Compound; Symmetry; Case; Theory; Remark; Result
CoNi4Al5; P3m1; -; EAM (force field); doubtful: it relaxed to a cell whose proportions differ from the given one's by over 8%; "VRH shear modulus G 31.47 GPa; Young's modulus (Voigt–Reuss–Hill average) 81.89 GPa; C11 108.2 GPa; C12 53.35 GPa; C13 40.28 GPa; C33 133.6 GPa"
TlScF6; R-3; -; DFT (r2SCAN); -; "VRH shear modulus G 18.50 GPa; Young's modulus (Voigt–Reuss–Hill average) 41.27 GPa; C11 34.70 GPa; C12 -6.02 GPa; C13 20.77 GPa"
ordered AlP0.25As0.75; Amm2; constrained to the Ga4PAs3 lattice; DFT-PBEsol; -; "VRH shear modulus G 40.99 GPa; Young's modulus (Voigt–Reuss–Hill average) 105.0 GPa; VRH Poisson's ratio 0.281; polycrystalline longitudinal sound velocity 6.263 km s⁻¹; vt (polycrystal) 3.456 km s⁻¹"
CoNi2Si4; R-3m; constrained to the PtNi2Si4 lattice; MACE-MPA-0 (machine-learned potential); -; "VRH shear modulus G 46.84 GPa; Young's modulus (Voigt–Reuss–Hill average) 124.5 GPa; C11 176.2 GPa; C12 117.9 GPa; C13 68.10 GPa; C33 231.7 GPa"
Ti5Pt; C2/m; -; PET-OMat-S (machine-learned potential); -; "VRH shear modulus G 38.77 GPa; Young's modulus (Voigt–Reuss–Hill average) 105.2 GPa; VRH Poisson's ratio 0.357; polycrystalline longitudinal sound velocity 4.903 km s⁻¹; vt (polycrystal) 2.312 km s⁻¹; Debye temperature ΘD from the average sound velocity 303.8 K"
CsRbNiC2; P-6m2; -; DFT-PBEsol; -; "VRH shear modulus G 14.48 GPa; Young's modulus (Voigt–Reuss–Hill average) 38.20 GPa; VRH Poisson's ratio 0.319"
TaCrPt6; P-6m2; -; MACE-MPA-0 (machine-learned potential); -; "VRH shear modulus G 84.09 GPa; Young's modulus (Voigt–Reuss–Hill average) 226.3 GPa; C11 409.1 GPa; C12 197.6 GPa; C13 161.8 GPa; C33 353.3 GPa"
V3Cr4; R-3; -; MACE-MPA-0 (machine-learned potential); -; "VRH shear modulus G 94.69 GPa; Young's modulus (Voigt–Reuss–Hill average) 252.0 GPa; C11 365.9 GPa; C12 172.5 GPa; C13 205.2 GPa; C33 335.3 GPa"